At the PBEsol+DMFT level, FeNb2TeS5 [Cm] shows a largest screened d-shell local moment in the paramagnetic phase of 2.152 Bohr magnetons and an instantaneous d-shell moment (maximum over sites) of 2.433 Bohr magnetons.

According to PBEsol+DMFT, HfNi3 [Pmmn] has a largest screened d-shell local moment in the paramagnetic phase of 0.060 Bohr magnetons, an instantaneous d-shell moment (maximum over sites) of 1.019 Bohr magnetons and a ratio of the quasiparticle effective mass to the band mass of 1.284.

At the PBEsol+DMFT level, Y2Mn3CoSi4 [P-4m2] shows a largest screened d-shell local moment in the paramagnetic phase of 2.039 Bohr magnetons and an instantaneous d-shell moment (maximum over sites) of 2.649 Bohr magnetons.

According to PBEsol+DMFT, Pd3InSn2 [P-6m2] (at p = 1 GPa) has a largest screened d-shell local moment in the paramagnetic phase of 0.015 Bohr magnetons, an instantaneous d-shell moment (maximum over sites) of 0.686 Bohr magnetons and a ratio of the quasiparticle effective mass to the band mass of 1.011.